First-principles data

According to DFT-r2SCAN, Ca2Ni6In (space group I41/amd) has a volume of 14.4 Å³ per atom.

At the DFT-r2SCAN level, K2BeBr4 (space group P21/m) shows a volume of 31.2 Å³ per atom.